DFT-PBEsol gives Cu4In4Se7S (space group Imm2) (-3.6% uniaxial strain along [010]) a total energy per atom referenced to zero strain of 6.888 meV per atom and a uniaxial stress (+ tensile, − compressive) of -2.506 GPa. PET-OMat-S (machine-learned potential) predicts that HfZr$_4$Zn (space group P4/mmm, tetragonal) (+1.5% (100) biaxial strain, out-of-plane dimension fixed) has a total energy per atom referenced to zero strain of 6.154 meV per atom and an average in-plane stress (tensile positive) of 2.921 GPa. CHGNet 0.3.0 (machine-learned potential) gives Hg$_3$MgS$_4$ (space group Amm2, orthorhombic) ([001]–[010] shear strain: +1.2%) a total energy per atom referenced to zero strain of 0.140 meV per atom and a tangential stress of 0.135 GPa. PET-OMAD-S (machine-learned potential) predicts that Ag$_4$InGa (space group Cmcm, orthorhombic) (biaxial ε$_∥$ = -1%, (100) plane) has a total energy per atom referenced to zero strain of 1.629 meV per atom and an average in-plane stress (tensile positive) of -1.512 GPa.